* Σ19 (532)[-111] symmetric tilt grain boundary in diamond-cubic Si: DFT (r2SCAN) (remark: from thin grains and few k-points, so it can be tenths of an eV off) highest occupied level relative to the bulk valence band maximum -0.11 eV, lowest empty level relative to the bulk conduction band minimum 0.19 eV
* Σ75 (7-51)[11-2] symmetric tilt grain boundary in rock-salt MgO: DFT (r2SCAN) (remark: from thin grains and few k-points, so it can be tenths of an eV off; the two grains' band edges are offset, which narrows the gap) highest occupied level relative to the bulk valence band maximum 0.33 eV, lowest empty level relative to the bulk conduction band minimum -0.95 eV
* Σ5 (430)/(100)[001] asymmetric tilt grain boundary in diamond-cubic C: DFT (r2SCAN) (remark: from thin grains and few k-points, so it can be tenths of an eV off) highest occupied level relative to the bulk valence band maximum -0.26 eV, lowest empty level relative to the bulk conduction band minimum -0.46 eV
* (-201) twin boundary in the monoclinic phase of HfO2: DFT (r2SCAN) (remark: from thin grains and few k-points, so it can be tenths of an eV off; the two grains' band edges are offset, which narrows the gap) highest occupied level relative to the bulk valence band maximum 0.02 eV, lowest empty level relative to the bulk conduction band minimum 0.01 eV
* Σ5 (210)[001] symmetric tilt grain boundary in rutile SnO2: DFT (r2SCAN) (remark: from thin grains and few k-points, so it can be tenths of an eV off; the two grains' band edges are offset, which narrows the gap; may depend on the cell's size) highest occupied level relative to the bulk valence band maximum -0.02 eV, lowest empty level relative to the bulk conduction band minimum -0.10 eV